DFT results

1. Nb8Pt in I4/mmm, No. 139, (100) surface, slab thickness = 9.7 Å: PBEsol density of states within about 0.2 eV of the Fermi level 1.221 states/eV per atom